* HfPd4Au2 [#1]: r2SCAN meta-GGA Hf 5d partial density of states at the Fermi level per eV per Hf atom 0.43, Pd 4d partial density of states at the Fermi level per eV per Pd atom 0.19, Au 5d partial density of states at the Fermi level per eV per Au atom 0.075